formula	case	method	energy relative to the main interface site (in place of Si, in the interior of Si) [eV]	energy relative to the main interface site (in place of Ge, in the first atomic layer of Ge) [eV]	energy relative to the main interface site (in place of Ge, in the second atomic layer of Ge) [eV]	energy relative to the main interface site (in place of Ge, in the interior of Ge) [eV]
thallium occupying Ge or Si lattice sites at the interface of germanium on (110)-oriented silicon	1.59×10¹⁴ atoms/cm²	HSE06 hybrid DFT	0.36	0.05	0.00	-0.04